formula & space group & theory & result \\
\hline
Zn$_{2}$Sr$_{2}$Sb$_{3}$ & #12 & r²SCAN+rVV10 & bulk modulus 45 GPa \\
Mg2MnPuO6 & R3 & r²SCAN+U & calculated band gap 0.72 eV \\
Zr$_{4}$EuSr$_{3}$O$_{12}$ & #6 & DFT (r2SCAN) & electron mass (along b) 0.66 m_e; electron mass (at 7° from [101]) 0.85 m_e; electron mass (at 8° from [10−1]) 1.1 m_e \\
In$_{3}$RhMg$_{3}$Ge$_{2}$ & #189 & DFT (r2SCAN) & wavelength (dip in reflectance) 540 nm; reflectance (dip in reflectance) 57 % \\
YCuAg & P21/c & DFT (r2SCAN) & width of hyperbolic range 0.00 eV; mean interband ε2 from 800 to 2500 nm 45 \\
NpYTl$_{2}$Cl$_{8}$ & #10 & r²SCAN+U & other spins edge below the valence band top 1.23 eV; other spins edge above the conduction band bottom 0.27 eV \\
Np$_{2}$MnCl$_{8}$ & #12 & r²SCAN+U+rVV10 & hole mass (along b) 2.8 m_e \\
Sm$_{9}$Sb$_{5}$O$_{5}$ & #85 & DFT (r2SCAN) & colour CIELAB (L*) 66; colour CIELAB (a*) -4; colour CIELAB (b*) 0.00; colour CIELAB (C*) 4 \\
HgC4N2H4Br2 & Imma & r²SCAN+rVV10 shifted to the HSE06 gap & refractive index at 589 nm (along a) 2.15; refractive index at 589 nm (along b) 1.90; refractive index at 589 nm (along c) 2.03 \\
IrCoMnW & #47 & DFT (r2SCAN) & calculated band gap 0.00 eV \\
BiIn$_{4}$Te$_{2}$ & #141 & r²SCAN+rVV10 & absorption of a small sphere in water (400 to 700 nm) 14 μm²/μm³; absorption of a small sphere in water (700 to 1350 nm) 6.0 μm²/μm³ \\
Co$_{3}$ErSi$_{2}$ & #74 & DFT (r2SCAN) & interband ε2 (3 eV) 11; interband ε2 (5 eV) 9.2 \\
InAuS$_{2}$ & #49 & r²SCAN+rVV10 & nearest neighbours (Au–S) 2.30 Å; nearest neighbours (In–S) 2.51 Å \\
Mn$_{2}$Rb$_{3}$I$_{2}$Cl$_{5}$ & #139 & hybrid DFT (HSE06) & calculated band gap 4.79 eV \\
C$_{15}$H$_{17}$F$_{2}$NO$_{2}$ & #4 & hybrid DFT (HSE06) & calculated band gap 3.76 eV \\
ZnMg$_{2}$La$_{3}$ & #123 & DFT (r2SCAN) & formation energy -0.19 eV/atom \\